Formula; Symmetry; System; Method; Remark; Result
Pd-Ni-Au-In compound PdNiAuIn; No. 47; neutral gold vacancy, supercell size: 32 atoms; r²SCAN+rVV10; -; DOS within ~0.4 eV of E_F 0.483 states/eV per atom
eta-Ni2Ti4O; -; fluorine-on-oxygen substitution, substitution level 1/4; r2SCAN; -; "cell length a 11.32 Å; mean dopant–neighbour distance over the 6 closest atoms 2.191 Å; ΔV_atom/V_atom 1.123 %"
Hf8Co4Sn3Sb; Cm; -; HSE06; doubtful: it includes the strain energy of another functional's geometry; E_form -0.29 eV atom⁻¹
Ru-Ir-Co compound Ru2Ir2Co; No. 160; -; r2SCAN; doubtful; bulk elastic modulus 308 GPa
Ca2HfO4 (calcium hafnium oxide); No. 55; (100) slab, 14.2 Å thick; mTASK; -; ionization potential 5.43 eV
RuPt3; -; (110) film, about 10 Å thick ({100} on the underlying cubic axes), with Pd for the outermost Pt; PBEsol; -; net spin moment 0.08 Bohr magnetons per atom
Rh-Ni compound RhNi3; -; (100)-oriented slab, film thickness ca. 8 Å, {0001} surface in the underlying hexagonal setting, Pd substitution at the outermost Ni positions; HSE06; -; net spin moment 0.68 Bohr magnetons per atom
Pt-Cu compound Pt2Cu; No. 139; (001) slab, 11.2 Å thick; PBEsol; -; surface energy per unit area 2.20 J m⁻²